Calculations on the recoil ejection of H from the surface of amorphous SiO2 bearing 2.1 trimethylsiloxy (OSiMe3) groups and 2.1 OH groups per nm² (kick along the outward normal to the H atom, which has 1 H-O bond to the surface and lies 3.80 Å below the highest atom, 1.45 nm² cell at 0 K) with r²SCAN (remark: a learned potential made the glass) yield a length of the H-O bond anchoring it to the surface prior to recoil of 0.97 Å, an atoms-in-molecules (AIM) charge on the kicked H before the impulse of 0.72 e and an avg. Bader charge (bonded O neighbors, pre-kick) of -1.54 e.